[PBEsol ΔSCF on r2SCAN+rVV10 geometries] TiN(111) with a mixed O/OH termination (O:OH = 2:1) filling all sites of the next N layer, surface Ti atom (bonded to 2 O and 3 N, and to N of the adsorbate; 1.1 Å below the adsorbate-free surface's top heavy atom; one of 2 alike) beside intact adsorbed NO, at a coverage of 1.08/nm² (remark: its lab check passed, but had no case like this; an idealized termination; a bond of the surface opens): Ti 2p3/2 chemical shift referenced to the substrate's own Ti 2p3/2 line = 0.28 eV
[RPBE ΔSCF on r2SCAN+rVV10 geometries] bare TiSi₂ (001) substrate (C54 phase), surface Ti atom (bonded to 8 Si, and to C of the adsorbate; level with the adsorbate-free surface's top heavy atom) beside intact adsorbed C2H6, at a coverage of 0.64/nm² (remark: its lab check passed, but had no case like this; the thin slab distorts; the surface is metastable, as it has a lower form): Ti 2p3/2 chemical shift referenced to the substrate's own Ti 2p3/2 line = 0.49 eV
[HSE06 ΔSCF on r2SCAN+rVV10 geometries] hydroxyl-covered anatase TiO₂(001) with a terminal OH density of 4.7 × 10¹⁴ cm⁻², surface Ti atom (bonded to 5 O, and to O of the adsorbate; 1.5 Å below the adsorbate-free surface's top heavy atom) beside the adsorbed product of the step O-TiCl3* + H2O → O-TiCl2(OH)* + HCl (earlier: TiCl4 binds at O-H and loses Cl as HCl), at a coverage of 0.78/nm² (remark: its lab check passed, but had no case like this; the real surface's full reconstruction is left out; the product may have lower forms; less sure for a transition metal in a compound): Ti 2p3/2 chemical shift referenced to the substrate's own Ti 2p3/2 line = 0.05 eV